{"formula": "CZr2 (11-20)", "sg": "R-3m, rhombohedral", "case": "6.6 Å thick", "xc": "HSE06", "work function [eV]": 3.04}
{"formula": "Ir2Rh (0001)", "sg": "P-3m1, trigonal", "case": "6.6 Å thick", "xc": "HSEsol", "work function [eV]": 5.42}
{"formula": "Cu2MgSc (110)", "sg": "Fm-3m, cubic", "case": "4.5 Å thick", "xc": "TM", "work function [eV]": 3.67}
{"formula": "Fe2Si2U (100)", "sg": "I4/mmm, tetragonal", "case": "3.9 Å thick", "xc": "PBEsol", "work function [eV]": 4.43}
{"formula": "CaPtGa2", "case": "(010) film, about 10 Å thick", "xc": "r²SCAN", "work function [eV]": 2.78}
{"formula": "L12 Al3Ti (111)", "case": "9.1 Å thick", "xc": "r²SCAN", "work function [eV]": 4.41}
{"formula": "CaVGe3", "sg": "P63/mmc", "case": "(10-10) surface, 5.3 Å film", "xc": "PBEsol", "work function [eV]": 4.14}
{"formula": "FeMnNi2 (110)", "sg": "Pmmm, orthorhombic", "case": "4.0 Å thick", "xc": "PBEsol", "remark": "not the ground state; doubtful: the cells may differ in a second way, such as a distortion that only some of them made, so their differences needn't come from the stated change", "work function [eV]": 4.71}